DFT results

PBEsol run on Ga3InMg4Sr2 (space group #115), neutral magnesium-on-gallium antisite (5-fold site), 30-atom cell finished: DOS near EF (about ±0.4 eV) = 0.514 states/eV per atom
PBEsol run on Ta2Mn3Ge (space group P63/mmc) finished: DOS near EF (about ±0.4 eV) = 0.980 states/eV per atom, electron spin polarization in an energy window around EF = 49.10 %, largest local magnetic moment (spin contribution) = 1.073 Bohr magnetons
PBEsol run on GeNi4S8Sn (space group #216) finished: DOS near EF (about ±0.4 eV) = 0.677 states/eV per atom, excess enthalpy over a mechanical mixture of Fd-3m Ni2GeS4 and Fd-3m Ni2SnS4 = 6.183 meV per atom
HSE06 run on TaTi3C4 (space group Cmmm), neutral C vacancy (next to 1 Ta and 5 Ti), 48-atom cell finished: DOS near EF (about ±0.4 eV) = 0.175 states/eV per atom
r2SCAN run on Ag3BiTe4 (space group #12) finished: DOS near EF (about ±0.4 eV) = 0.402 states/eV per atom
v2-sregTM run on Bi3CaMg3 (space group #148), neutral oxygen at an interstitial site, 28-atom cell finished: DOS near EF (about ±0.4 eV) = 0.310 states/eV per atom
r2SCAN run on CaPt4Au8 (space group C2/m) finished: DOS near EF (about ±0.4 eV) = 0.434 states/eV per atom
r2SCAN run on Pt2SSe2Te (space group #8) finished: DOS near EF (about ±0.4 eV) = 0.192 states/eV per atom
SG4 run on Pt6VW (space group #187) finished: DOS near EF (about ±0.4 eV) = 0.865 states/eV per atom
rev-vdW-DF2 run on Ti4AgC3 (space group P63/mmc) finished: DOS near EF (about ±0.4 eV) = 0.483 states/eV per atom
rev-vdW-DF2 run on MnP-type platinum monosilicide, cadmium-on-silicon substitution, 1 in 16 finished: DOS near EF (about ±0.4 eV) = 0.236 states/eV per atom
r2SCAN run on CoMnV6 (space group #123), neutral manganese-on-cobalt antisite, 32-atom cell finished: DOS near EF (about ±0.4 eV) = 0.885 states/eV per atom
mBEEF run on AuMoV2 (space group #123), neutral vanadium-on-gold antisite, 32-atom cell finished: DOS near EF (about ±0.4 eV) = 1.037 states/eV per atom
r2SCAN run on rocksalt hafnium(IV) carbide, strontium-on-hafnium substitution, 1 in 16 finished: DOS near EF (about ±0.4 eV) = 0.215 states/eV per atom
r²SCAN+rVV10 run on Au2SnSrZn (space group #119), copper-on-zinc substitution, 1 in 5 finished: DOS near EF (about ±0.4 eV) = 0.421 states/eV per atom
SG4 run on BiIn2Sb3Te9 (space group #1) finished: DOS near EF (about ±0.4 eV) = 0.290 states/eV per atom